DFT results

NbAu2Zn in Fm-3m by LAK -> near-Fermi-level density of states (DOS, window half-width ≈ 0.2 eV) 0.529 states/eV per atom, mean Fermi speed 4.265 10⁵ m/s